Calculations on (2,4-dimethylpentadienyl)(ethylcyclopentadienyl)ruthenium adsorbed on amorphous SiO2 with 2.1 OSiMe3 and 2.1 OH per nm² (coverage 0.69 × 10¹⁴ cm⁻², molecular state) with RPBE-D3//r2SCAN+rVV10 (remark: not checked against measurements; distant slab atoms move, so it may depend on the cell's size; one small patch, and a learned potential made the glass; the surface is metastable, as it has a lower form) yield an adsorption energy (negative if bound) of -0.74 eV.